Task: estimate the r2SCAN+rVV10//rev-vdW-DF2 result for Al(CH3)3* ⟶ Al(CH3)2* + CH3* on Al/Ir-terminated IrAl(110) with an Cl areal density of 7.8 atoms per nm² (simulation cell of 1.02 nm² in the surface plane) (remark: the same calculation in rev-vdW-DF2 missed its lab check on clean surfaces' barriers; the layer rearranges into a higher form than its reference, and a lower one may exist; the clean surface was searched harder than the layer; only an estimate, as no saddle converged; it binds differently on the clean surface; the clean surface's value is doubtful).
Answer: difference in gas-referenced transition-state energy between the covered and clean surfaces (covered − clean) 1.37 eV

Q: What does DD-PBE0 on HSE06 geometries give for the complex formed by a S dopant on a N site and a Zr dopant on an Al site in wurtzite aluminum nitride (charge -1, spin 1/2, about C1 symmetry, nucleus: Al with 3 N at 1.85 to 1.87 Å and 1 S at 2.18 Å, 3.76 Å from the atom with the most spin) (remark: the ground state is unsure)?
A: The aluminum-27 nuclear quadrupole coupling eQV_zz/h is 8.43 MHz and the spin density integrated over the atom's Voronoi cell is 0.018 electrons.

Q: What does HSE06-D3(BJ)//r2SCAN+rVV10 give for the etch step *SbH2 + *SbH → *Sb + SbH3(g) (SbH3 forming from SbH2 and a neighbouring SbH; once the site has reacted with 3 HCl) on uncovered GaSb (110) crystal face (periodic slab with a lateral area of 1.58 nm²) (remark: its k-points omit Γ, so the gap may be too wide; the path doesn't form the gaseous product)?
A: The calculated electronic band gap of the thin slab in the transition structure, with surface states included is 0.75 eV.

Q: What does DFT-HSE06 give for a B dopant on a Ga site in alpha-gallium(III) oxide (space group R-3c) (charge state +4, B relaxed off-center) (remark: rough, as an atom is too loosely held to be harmonic)?
A: The k_stretch(B–O) for the O closest to B among those adjacent to it or to its initial site is 21.2 eV/Å², the B–O bond-stretching force constant k (2nd closest O among the neighbours of B and of its original site) is 13.7 eV/Å², the stretching constant k(B–O) for the 3rd nearest O among atoms neighboring B or its starting site is 12.2 eV/Å², the B–O bond-stretching force constant (4th closest O atom among the neighbours of B and of its original site) is 1.2 eV/Å², the k_stretch(B–Ga) for the Ga closest to B among those adjacent to it or to its initial site is 6.8 eV/Å² and the B–O bond-stretching force constant (5th to 6th closest O atoms among the neighbours of B and of its original site) is 1.3 eV/Å².

Q: What does r2SCAN molecular dynamics give for the nitrogen recoil atom in gallium(III) nitride (space group P6_3mc) (wurtzite-type, 192-atom supercell at 0 K, one trajectory, recoil atom 4-fold coordinated by Ga, launched with 29.7 eV along [-0.37 1 -0.63 0.32], 20° from head-on with a bonding partner, Ga atom 1.8 Å along the launch line and 0.7 Å off it)?
A: The kinetic energy of the primary knock-on atom at 2.78 fs is 24.50 eV, the kinetic energy of the primary knock-on atom at 3.92 fs is 17.81 eV, the kinetic energy of the primary knock-on atom at 5.11 fs is 10.36 eV, the kinetic energy of the primary knock-on atom at 8.22 fs is 13.46 eV, the kinetic energy of the primary knock-on atom at 12.12 fs is 13.85 eV and the kinetic energy of the primary knock-on atom at 17.91 fs is 10.62 eV.

Q: What does r2SCAN+rVV10 give for the band of the bend of SiH bonded to two Si and Sn (the higher in wavenumber of 2 such; one mode per cell) at the reacting site after the step H* + H* → H2(g) (at neighbouring atoms of two dimers in one row (Si-H and Sn-H)) on H-terminated Si(001)-(2×1) (lateral cell size 2.4 nm²) (remark: not checked against measurements; the product may have lower forms)?
A: The infrared intensity per cell for polarization perpendicular to the surface is 0.0 km/mol.

Q: What does rev-vdW-DF2 give for the reaction Cu(hfac)(vtms)(g) + 1/2 AlH3(N(CH3)3)(g) → Cu(s) + 1/2 AlH2(hfac)(g) + 1/2 Hhfac(g) + vtms(g) + 1/2 N(CH3)3(g) (Hhfac: hexafluoroacetylacetone (enol), hfac: hexafluoroacetylacetonate, vtms: vinyltrimethylsilane, SiC5H12) (remark: this method missed its lab check, putting depositions too far uphill)?
A: The reaction energy (electronic) is -0.50 eV, the free energy change of the reaction at 200 °C, 1 bar of each gas is -1.36 eV, the free energy change of the reaction at 300 °C, 1 bar of each gas is -1.53 eV and the free energy change of the reaction at 400 °C, 1 bar of each gas is -1.70 eV.

Task: estimate the CCSD(T)//ωB97X-D3(BJ) result for the gas-phase reaction SiHCl2N(CH3)2 + HCl → SiCl3N(CH3)2 + H2 (remark: the same calculation in ωB97M-V missed its lab check on activation energies).
Answer: activation enthalpy at 298 K relative to the separated reactants on the singlet surface 159.1 kJ mol⁻¹

Q: What does r2SCAN+rVV10//rev-vdW-DF2 give for CH3CH2OH* → CH3CH2O* + H* on Ru(0001) precovered with 1.3 hfac nm⁻² (1.59 nm² cell, hfac: hexafluoroacetylacetonate) (remark: the same calculation in rev-vdW-DF2 missed its lab check on clean surfaces' barriers; the barrier may be too high, as the path starts above the reactants' lowest state; any barrier to entering the layer is left out)?
A: The E_a,app (from the gas-phase reactant) is -0.26 eV.

Task: estimate the DFT-r2SCAN result for an O atom (bonded to 3 In; 3.37 Å from the defect) at interstitial H (charge -1; as a hydroxyl; nearest metals Zn at 2.4 Å, In at 2.6 Å, In at 2.6 Å, In at 2.7 Å and In at 2.9 Å) in amorphous In-Zn oxide (In:Zn = 5:1) (remark: not checked against measurements; a learned potential made the glass; metals trap two of the electrons, and in HSE06 such forms are almost never as stable as charge +1; includes a lasting rearrangement of the glass; without the cell's charged background, about 0.2 eV higher per unit of positive charge; with the core hole its sign may differ).
Answer: ΔE_B(O 1s, initial state) with respect to the pristine-film O average -0.27 eV and O 1s binding energy shift in the initial-state approximation, relative to the same atom without the defect 0.16 eV

Q: What does B3LYP-D4/C-PCM give for the second transition state in the aqueous cleavage of the Si-B bond of Si(OH)3-BH3⁻ (a cluster model of boron-doped silicon) by F⁻ (3 further explicit waters, etchant at 1 mol/L, dissociative path; at this point: 3 H transfers) (remark: continuum solvation is poor at so high a charge)?
A: The Si–B distance to the leaving group is 2.493 angstrom and the magnitude of the imaginary vibrational frequency is 926 cm-1.

Task: estimate the ωB97M-V/C-PCM//B3LYP-D4 result for the aqueous cleavage of the Si-H bond of Si(CH3)3-H (a cluster model of hydrogen-rich SiC or SiCO) by OH⁻ (3 further explicit waters, etchant at 1 mol/L, associative path) (remark: this method missed its lab check; the change with temperature is unreliable).
Answer: log₁₀(k_TST/s⁻¹) per bond (80 °C, [etchant] = 1 M) -1.3